Calculations on a Sb-on-Ta substitution in TaNbSi₃C₅ in No. 156 (substituted fraction x = 1/4) with DFT-LDA yield a density of states within about 0.4 eV of the Fermi energy of 0.327 states/eV per atom. Calculations on a (100)-oriented surface of NbPd₂ in No. 139 (5.0 Å thick) with MACE-MPA-0 (machine-learned potential) yield a surface energy γ of 2.1 J/m^2.